r2SCAN gives CsCl-type LaTl (space group Pm-3m) a r2SCAN plasma frequency of 3.54 eV, a r2SCAN resistivity of a square wire of width 8 nm at room temperature of 88.9 uOhm cm, a r2SCAN electron-phonon resistivity at 77 K in the Ziman approximation of 13.03 uOhm cm, a r2SCAN relative temperature coefficient of the electron-phonon resistivity, d(ln ρ)/dT, at room temperature of 0.34 % per K, a Drude momentum relaxation time at room temperature calculated with r²SCAN of 7.0 fs and a ρ_max/ρ_min over crystal directions in r2SCAN of 1. r2SCAN gives ThPtAl (space group P-62m) a r2SCAN plasma frequency of 2.72 eV, a r2SCAN resistivity of a square wire of width 8 nm at room temperature of 47.1 uOhm cm, a r2SCAN electron-phonon resistivity at 77 K in the Ziman approximation of 7.81 uOhm cm, a r2SCAN relative temperature coefficient of the electron-phonon resistivity, d(ln ρ)/dT, at room temperature of 0.35 % per K, a Drude momentum relaxation time at room temperature calculated with r²SCAN of 17.3 fs and a ρ_max/ρ_min over crystal directions in r2SCAN of 1.89. r2SCAN gives LiYPb (space group P-6m2) a r2SCAN plasma frequency of 2.12 eV, a r2SCAN resistivity of a square wire of width 8 nm at room temperature of 98.4 uOhm cm, a r2SCAN electron-phonon resistivity at 77 K in the Ziman approximation of 13.67 uOhm cm, a relative temperature coefficient of the electron-phonon resistivity, d(ln ρ)/dT, at room temperature of 0.35 % per K, a Drude momentum relaxation time at room temperature calculated with r²SCAN of 16.2 fs and a ρ_max/ρ_min over crystal directions in r2SCAN of 1.77. r2SCAN predicts that Li2CuP (space group P63/mmc) has a r2SCAN plasma frequency of 2.56 eV, a r2SCAN resistivity of a square wire of width 8 nm at room temperature of 55.1 uOhm cm, a r2SCAN electron-phonon resistivity at 77 K in the Ziman approximation of 2.76 uOhm cm, a r2SCAN relative temperature coefficient of the electron-phonon resistivity, d(ln ρ)/dT, at room temperature of 0.41 % per K, a Drude momentum relaxation time at room temperature calculated with r²SCAN of 25.6 fs and a ρ_max/ρ_min over crystal directions in r2SCAN of 3.27. r2SCAN gives MgPdAs (space group F-43m) a r2SCAN plasma frequency of 5.95 eV, a r2SCAN resistivity of a square wire of width 8 nm at room temperature of 35.2 uOhm cm, a r2SCAN electron-phonon resistivity at 77 K in the Ziman approximation of 4.72 uOhm cm, a r2SCAN relative temperature coefficient of the electron-phonon resistivity, d(ln ρ)/dT, at room temperature of 0.35 % per K, a Drude momentum relaxation time at room temperature calculated with r²SCAN of 5.7 fs and a ρ_max/ρ_min over crystal directions in r2SCAN of 1. r2SCAN predicts that NiPo (space group P63/mmc) has a r2SCAN plasma frequency of 6.29 eV, a r2SCAN resistivity of a square wire of width 8 nm at room temperature of 22.2 uOhm cm, a r2SCAN electron-phonon resistivity at 77 K in the Ziman approximation of 2.52 uOhm cm, a r2SCAN relative temperature coefficient of the electron-phonon resistivity, d(ln ρ)/dT, at room temperature of 0.35 % per K, a Drude momentum relaxation time at room temperature calculated with r²SCAN of 9.7 fs and an electrical resistivity anisotropy ratio (max/min) of 1.16. r2SCAN predicts that TiS (space group P63/mmc) has a r2SCAN plasma frequency of 3.37 eV, a r2SCAN resistivity of a square wire of width 8 nm at room temperature of 60.2 uOhm cm, a r2SCAN electron-phonon resistivity at 77 K in the Ziman approximation of 5.52 uOhm cm, a r2SCAN relative temperature coefficient of the electron-phonon resistivity, d(ln ρ)/dT, at room temperature of 0.39 % per K, a Drude momentum relaxation time at room temperature calculated with r²SCAN of 8.5 fs and a ρ_max/ρ_min over crystal directions in r2SCAN of 1.19. r2SCAN gives hexagonal MoP a r2SCAN plasma frequency of 5.51 eV, a r2SCAN resistivity of a square wire of width 8 nm at room temperature of 17.2 uOhm cm, a r2SCAN electron-phonon resistivity at 77 K in the Ziman approximation of 0.96 uOhm cm, a relative temperature coefficient of the electron-phonon resistivity, d(ln ρ)/dT, at room temperature of 0.41 % per K, a Drude momentum relaxation time at room temperature calculated with r²SCAN of 14.5 fs and a ρ_max/ρ_min over crystal directions in r2SCAN of 1.38. r2SCAN predicts that Ca3Al2Ge2 (space group Immm) has a r2SCAN plasma frequency of 2.62 eV, a r2SCAN resistivity of a square wire of width 8 nm at room temperature of 51.5 uOhm cm, a r2SCAN electron-phonon resistivity at 77 K in the Ziman approximation of 7.38 uOhm cm, a relative temperature coefficient of the electron-phonon resistivity, d(ln ρ)/dT, at room temperature of 0.37 % per K, a Drude momentum relaxation time at room temperature calculated with r²SCAN of 14.6 fs and a ρ_max/ρ_min over crystal directions in r2SCAN of 11.61. r2SCAN predicts that CaPd2P2 (space group I4/mmm) has a r2SCAN plasma frequency of 5.10 eV, a r2SCAN resistivity of a square wire of width 8 nm at room temperature of 20.0 uOhm cm, a r2SCAN electron-phonon resistivity at 77 K in the Ziman approximation of 3.48 uOhm cm, a r2SCAN relative temperature coefficient of the electron-phonon resistivity, d(ln ρ)/dT, at room temperature of 0.36 % per K, a Drude momentum relaxation time at room temperature calculated with r²SCAN of 9.4 fs and an electrical resistivity anisotropy ratio (max/min) of 2.64. r2SCAN gives BaNi2Ge (space group P63/mmc) a r2SCAN plasma frequency of 4.89 eV, a r2SCAN resistivity of a square wire of width 8 nm at room temperature of 19.7 uOhm cm, a r2SCAN electron-phonon resistivity at 77 K in the Ziman approximation of 3.89 uOhm cm, a r2SCAN relative temperature coefficient of the electron-phonon resistivity, d(ln ρ)/dT, at room temperature of 0.35 % per K, a Drude momentum relaxation time at room temperature calculated with r²SCAN of 9.9 fs and an electrical resistivity anisotropy ratio (max/min) of 28.31. r2SCAN gives CrB-type ScSi (space group Cmcm) a r2SCAN plasma frequency of 4.01 eV, a r2SCAN resistivity of a square wire of width 8 nm at room temperature of 13.7 uOhm cm, a r2SCAN electron-phonon resistivity at 77 K in the Ziman approximation of 1.44 uOhm cm, a r2SCAN relative temperature coefficient of the electron-phonon resistivity, d(ln ρ)/dT, at room temperature of 0.41 % per K, a Drude momentum relaxation time at room temperature calculated with r²SCAN of 17.0 fs and a ρ_max/ρ_min over crystal directions in r2SCAN of 5.43. r2SCAN predicts that AuCdSb (space group F-43m) has a r2SCAN plasma frequency of 4.70 eV, a r2SCAN resistivity of a square wire of width 8 nm at room temperature of 42.0 uOhm cm, a r2SCAN electron-phonon resistivity at 77 K in the Ziman approximation of 5.46 uOhm cm, a r2SCAN relative temperature coefficient of the electron-phonon resistivity, d(ln ρ)/dT, at room temperature of 0.34 % per K, a Drude momentum relaxation time at room temperature calculated with r²SCAN of 9.2 fs and a ρ_max/ρ_min over crystal directions in r2SCAN of 1. r2SCAN predicts that Ba3Al2Ge2 (space group Immm) has a r2SCAN plasma frequency of 2.07 eV, a r2SCAN resistivity of a square wire of width 8 nm at room temperature of 62.7 uOhm cm, a r2SCAN electron-phonon resistivity at 77 K in the Ziman approximation of 18.33 uOhm cm, a r2SCAN relative temperature coefficient of the electron-phonon resistivity, d(ln ρ)/dT, at room temperature of 0.35 % per K, a Drude momentum relaxation time at room temperature calculated with r²SCAN of 11.3 fs and an electrical resistivity anisotropy ratio (max/min) of 21.43. r2SCAN predicts that RbCu4Se3 (space group P4/mmm) has a r2SCAN plasma frequency of 2.21 eV, a r2SCAN resistivity of a square wire of width 8 nm at room temperature of 96.8 uOhm cm, a r2SCAN electron-phonon resistivity at 77 K in the Ziman approximation of 21.59 uOhm cm, a r2SCAN relative temperature coefficient of the electron-phonon resistivity, d(ln ρ)/dT, at room temperature of 0.34 % per K, a Drude scattering time τ at room temperature of 10.4 fs and a ρ_max/ρ_min over crystal directions in r2SCAN of 6.23. r2SCAN predicts that LaNi2As2 (space group P4/nmm) has a r2SCAN plasma frequency of 3.67 eV, a r2SCAN resistivity of a square wire of width 8 nm at room temperature of 72.4 uOhm cm, a r2SCAN electron-phonon resistivity at 77 K in the Ziman approximation of 10.81 uOhm cm, a r2SCAN relative temperature coefficient of the electron-phonon resistivity, d(ln ρ)/dT, at room temperature of 0.342 % per K, a Drude momentum relaxation time at room temperature calculated with r²SCAN of 7.5 fs and a ρ_max/ρ_min over crystal directions in r2SCAN of 1.58. r2SCAN predicts that SrRuP (space group P4/nmm) has a r2SCAN plasma frequency of 2.73 eV, a r2SCAN resistivity of a square wire of width 8 nm at room temperature of 50.4 uOhm cm, a r2SCAN electron-phonon resistivity at 77 K in the Ziman approximation of 4.90 uOhm cm, a r2SCAN relative temperature coefficient of the electron-phonon resistivity, d(ln ρ)/dT, at room temperature of 0.38 % per K, a Drude momentum relaxation time at room temperature calculated with r²SCAN of 19.5 fs and a ρ_max/ρ_min over crystal directions in r2SCAN of 2.2. r2SCAN gives RbPd2As2 (space group Cmcm) a r2SCAN plasma frequency of 3.22 eV, a r2SCAN resistivity of a square wire of width 8 nm at room temperature of 36.1 uOhm cm, a r2SCAN electron-phonon resistivity at 77 K in the Ziman approximation of 9.80 uOhm cm, a r2SCAN relative temperature coefficient of the electron-phonon resistivity, d(ln ρ)/dT, at room temperature of 0.35 % per K, a Drude momentum relaxation time at room temperature calculated with r²SCAN of 9.2 fs and an electrical resistivity anisotropy ratio (max/min) of 40.49. r2SCAN gives Li5Cd (space group P-62m) a r2SCAN plasma frequency of 5.99 eV, a r2SCAN resistivity of a square wire of width 8 nm at room temperature of 23.7 uOhm cm, a r2SCAN electron-phonon resistivity at 77 K in the Ziman approximation of 2.34 uOhm cm, a r2SCAN relative temperature coefficient of the electron-phonon resistivity, d(ln ρ)/dT, at room temperature of 0.37 % per K, a Drude momentum relaxation time at room temperature calculated with r²SCAN of 9.1 fs and an electrical resistivity anisotropy ratio (max/min) of 1.27. r2SCAN gives ZrZnInAl (space group P4/mmm) a r2SCAN plasma frequency of 4.99 eV, a r2SCAN resistivity of a square wire of width 8 nm at room temperature of 31.0 uOhm cm, a r2SCAN electron-phonon resistivity at 77 K in the Ziman approximation of 1.15 uOhm cm, a r2SCAN relative temperature coefficient of the electron-phonon resistivity, d(ln ρ)/dT, at room temperature of 0.37 % per K, a Drude momentum relaxation time at room temperature calculated with r²SCAN of 23.6 fs and a ρ_max/ρ_min over crystal directions in r2SCAN of 1.12. r2SCAN predicts that Li4RhH4 (space group I4/m) has a r2SCAN plasma frequency of 4.03 eV, a r2SCAN resistivity of a square wire of width 8 nm at room temperature of 21.0 uOhm cm, a r2SCAN electron-phonon resistivity at 77 K in the Ziman approximation of 1.45 uOhm cm, a r2SCAN relative temperature coefficient of the electron-phonon resistivity, d(ln ρ)/dT, at room temperature of 0.494 % per K, a Drude momentum relaxation time at room temperature calculated with r²SCAN of 19.1 fs and an electrical resistivity anisotropy ratio (max/min) of 2.26. r2SCAN gives SrCu (space group P63/mmc) a r2SCAN plasma frequency of 3.95 eV, a r2SCAN resistivity of a square wire of width 8 nm at room temperature of 26.0 uOhm cm, a r2SCAN electron-phonon resistivity at 77 K in the Ziman approximation of 2.35 uOhm cm, a r2SCAN relative temperature coefficient of the electron-phonon resistivity, d(ln ρ)/dT, at room temperature of 0.35 % per K, a Drude momentum relaxation time at room temperature calculated with r²SCAN of 26.4 fs and an electrical resistivity anisotropy ratio (max/min) of 1.05. r2SCAN gives HfSb (space group P213) a r2SCAN plasma frequency of 4.13 eV, a r2SCAN resistivity of a square wire of width 8 nm at room temperature of 41.1 uOhm cm, a phonon-limited electrical resistivity at 77 K from the Ziman formula of 3.90 uOhm cm, a r2SCAN relative temperature coefficient of the electron-phonon resistivity, d(ln ρ)/dT, at room temperature of 0.35 % per K, a Drude momentum relaxation time at room temperature calculated with r²SCAN of 13.4 fs and a ρ_max/ρ_min over crystal directions in r2SCAN of 1. r2SCAN gives La2OsN4 (space group I4/mmm) a r2SCAN plasma frequency of 4.27 eV, a r2SCAN resistivity of a square wire of width 8 nm at room temperature of 31.1 uOhm cm, a r2SCAN electron-phonon resistivity at 77 K in the Ziman approximation of 4.06 uOhm cm, a r2SCAN relative temperature coefficient of the electron-phonon resistivity, d(ln ρ)/dT, at room temperature of 0.43 % per K, a Drude momentum relaxation time at room temperature calculated with r²SCAN of 7.4 fs and an electrical resistivity anisotropy ratio (max/min) of 10.51.